Computed values

Crystal & System & Functional & Remark & Bader charge of Ag [e] & Net spin moment [μB] \\
\hline
extra Ag atom in OSG (SiCOH) with a methyl group on every Si & q = 0, average of the lowest-energy sites of the cells & r2SCAN meta-GGA & the glass is a bond-switching model & 0.09 & 1 \\